| Formula | Symmetry | Case | Functional | Remark | Result |
|---|---|---|---|---|---|
| L12 VCo₃ | - | - | HISS | - | density of states within about 0.4 eV of the Fermi energy 0.331 states/eV per atom |
| Ge1 Pt2 | I4/mmm | bismuth atom occupying a germanium lattice site, 1 in 8 | LDA | - | density of states within about 0.4 eV of the Fermi energy 0.288 states/eV per atom |
| ordered Mg₂.₅Zn₀.₅Ag₂ | P4/mmm | - | BEEF-vdW | doubtful | density of states within about 0.4 eV of the Fermi energy 0.274 states/eV per atom |
| Al11 Sr3 | C2/m | - | PBEsol | - | density of states within about 0.4 eV of the Fermi energy 0.384 states/eV per atom |
| Mn1 Pt3 Si4 Y2 | P4̄m2 | nickel atom occupying a manganese lattice site, 1 in 4 | PBEsol | - | density of states within about 0.4 eV of the Fermi energy 0.459 states/eV per atom; spin polarization P close to the Fermi level -2.17 %; total magnetic moment per cell 3.369 μ_B; maximum local spin moment 2.901 μ_B |
| S2 Se2 V1 W1 | P1 | neutral selenium vacancy defect (site 2 of 4), 24-atom cell | rVV10 | - | density of states within about 0.4 eV of the Fermi energy 0.505 states/eV per atom |
| AuTeSe | P2/c | neutral Au-on-Se antisite, 24-atom cell | r²SCAN+SOC | - | density of states within about 0.4 eV of the Fermi energy 0.297 states/eV per atom |
| Ba2Pd6BSb | C2/m | neutral Pd vacancy, 30-atom cell | HSE12s | doubtful: the average over energy may be far from the value at the Fermi level itself, and can even change the other way | density of states within about 0.4 eV of the Fermi energy 0.381 states/eV per atom |
| Pt5 S5 Se4 Te1 | P3m1 | - | r²SCAN+D3(BJ) | - | density of states within about 0.4 eV of the Fermi energy 0.232 states/eV per atom |
| Mo1 Ta9 | C2/m | - | r2SCAN | - | density of states within about 0.4 eV of the Fermi energy 1.156 states/eV per atom |
| Ge1 Ni2 | P6₃/mmc | - | MGGAC | - | density of states within about 0.4 eV of the Fermi energy 0.537 states/eV per atom |
| Bi2Te3-type In₂Te₃ | - | calcium atom occupying an indium lattice site, 1 in 14 | r²SCAN-L | doubtful: the cells may differ in a second way, such as a distortion that only some of them made, so their differences needn't come from the stated change | density of states within about 0.4 eV of the Fermi energy 0.404 states/eV per atom |
| MgCdIr2Rh2Al2 | P-4m2 | - | LDA | doubtful | density of states within about 0.4 eV of the Fermi energy 0.376 states/eV per atom |
| In1 Pd12 Y3 | P4/mmm | tantalum atom occupying an yttrium lattice site (site 2 of 2), 1 in 6 | r2SCAN | - | density of states within about 0.4 eV of the Fermi energy 0.458 states/eV per atom |
| Al1 N1 Zr3 | Cmcm | - | r2SCAN | - | density of states within about 0.4 eV of the Fermi energy 0.550 states/eV per atom; G_Hill 97.64 GPa; aggregate Young's modulus Y (VRH) 239.4 GPa; Hill-averaged Poisson ratio 0.226; longitudinal sound velocity vl (polycrystalline) 6.795 km s⁻¹; transverse acoustic velocity vT in polycrystalline form 4.043 km s⁻¹ |
| Ti2Nb3Ge3 | P63/mcm | Hf substituting for Ti, 1 in 8 | r²SCAN+SOC | - | density of states within about 0.4 eV of the Fermi energy 0.828 states/eV per atom |
| Al2 Cu1 Se4 | P4̄2m | antimony atom occupying a selenium lattice site, 1 in 16 | PBEsol | - | density of states within about 0.4 eV of the Fermi energy 0.448 states/eV per atom |
| Hf1 S2 Sn2 Te4 | Cm | - | LDA | - | density of states within about 0.4 eV of the Fermi energy 0.454 states/eV per atom |
| BaSrPt | P3m1 | - | HSE06 | - | density of states within about 0.4 eV of the Fermi energy 0.396 states/eV per atom |
| Ca2PtAuN | P4/mmm | - | PBEsol | - | density of states within about 0.4 eV of the Fermi energy 0.424 states/eV per atom |
| rock salt InAs | - | neutral antisite indium on the arsenic sublattice, 32-atom cell | r2SCAN | - | density of states within about 0.4 eV of the Fermi energy 0.422 states/eV per atom |
| Al2 O9 Sr3 Ti1 | P3̄m1 | indium atom occupying an aluminum lattice site, 1 in 6 | r2SCAN | - | density of states within about 0.4 eV of the Fermi energy 0.592 states/eV per atom |
| Au2 In1 Zn2 | I4/mmm | germanium atom occupying an indium lattice site, 1 in 5 | r²SCAN+SOC | - | density of states within about 0.4 eV of the Fermi energy 0.293 states/eV per atom |
| Ag12 Au3 Cu1 | P4/mmm | - | optPBE-vdW | doubtful | density of states within about 0.4 eV of the Fermi energy 0.290 states/eV per atom |
| D03 Fe₃Ga | - | molybdenum atom occupying a gallium lattice site, 1 in 8 | r²SCAN+rVV10 | doubtful | density of states within about 0.4 eV of the Fermi energy 0.698 states/eV per atom; spin polarization P close to the Fermi level -48.89 %; total magnetic moment per cell 59.48 μ_B; maximum local spin moment 2.719 μ_B |
| filled skutterudite Co₄SnSb₁₂ | - | - | HSE06 | - | density of states within about 0.4 eV of the Fermi energy 0.240 states/eV per atom |
| Al2 Pd7 Sr3 | C2/m | neutral antisite aluminum on the strontium sublattice (16-fold site), 36-atom cell | PBEsol | - | density of states within about 0.4 eV of the Fermi energy 0.393 states/eV per atom |
| Bi1 Mg4 Sn3 Sr2 | P4̄m2 | neutral strontium vacancy defect, 30-atom cell | r²SCAN+SOC | - | density of states within about 0.4 eV of the Fermi energy 0.261 states/eV per atom |
| Ag5 Au5 Ba2 | Pmmm | cesium atom occupying a barium lattice site (next to 12 Ag and 6 Au), 1 in 4 | MS-PBEl | - | density of states within about 0.4 eV of the Fermi energy 0.356 states/eV per atom |
| Al1 Mn8 Ti3 | P3m1 | zirconium atom occupying a titanium lattice site (next to 3 Al, 12 Mn and 1 Ti), 1 in 9 | r2SCAN | - | density of states within about 0.4 eV of the Fermi energy 1.055 states/eV per atom |
| Pt3 Se10 Sn1 Zr1 | P3m1 | bromine atom occupying a selenium lattice site (site 7 of 10), 1 in 30 | HSE06+D3(BJ) | - | density of states within about 0.4 eV of the Fermi energy 0.182 states/eV per atom |
| Mn1 N2 Ni1 | I4̄2d | copper atom occupying a nickel lattice site, 1 in 8 | HSE12 | - | density of states within about 0.4 eV of the Fermi energy 0.411 states/eV per atom |